Task: estimate the r²SCAN result for hexagonal AlC$_{3}$Zr$_{4}$ in P6$_{3}$/mmc, #194.
Answer: shear modulus 125 GPa and Young's modulus 298 GPa

Task: estimate the r²SCAN result for hexagonal CHfInNb in P6$_{3}$mc, #186.
Answer: shear modulus 102 GPa and Young's modulus 252 GPa

Q: What does r²SCAN give for trigonal Ni$_{3}$Ti$_{2}$Zn in P$\bar{3}$m1, #164?
A: The shear modulus is 56 GPa and the Young's modulus is 152 GPa.

Q: What does r2SCAN+rVV10 give for CaSnF6 in Fm-3m?
A: The shear modulus is 25 GPa and the Young's modulus is 67 GPa.

Q: What does r²SCAN give for tetragonal N$_{2}$SrTi in P4/nmm, #129?
A: The shear modulus is 56 GPa and the Young's modulus is 148 GPa.

Q: What does r²SCAN give for HfTi3C4 in Pm-3m?
A: The shear modulus is 190 GPa and the Young's modulus is 456 GPa.

Task: estimate the r²SCAN result for tetragonal GaZr$_{2}$ in I4/mcm, #140.
Answer: shear modulus 59 GPa and Young's modulus 150 GPa

Task: estimate the r2SCAN+U result for Ag2Mn3(P2O7)2 in P-1.
Answer: shear modulus 34 GPa and Young's modulus 92 GPa

Q: What does r²SCAN give for orthorhombic CoMn$_{2}$ in Imma, #74?
A: The shear modulus is 84 GPa and the Young's modulus is 204 GPa.

Q: What does r2SCAN+rVV10 give for BaBiF5 in C2/c?
A: The shear modulus is 27 GPa and the Young's modulus is 72 GPa.

Q: What does r²SCAN give for hexagonal SbTi in P6$_{3}$/mmc, #194?
A: The shear modulus is 47 GPa and the Young's modulus is 119 GPa.

Q: What does r²SCAN give for monoclinic BaN$_{2}$ in C2/c, #15 (no spin)?
A: The shear modulus is 27.7 GPa and the Young's modulus is 71.3 GPa.